Sn2S3Te (space group Pmc21) by rVV10 → volume 26.5 Å³/atom
Sn6Se5 (tin selenide) (space group C2/m) by PET-OMAD-S (machine-learned potential) → volume 26.1 Å³/atom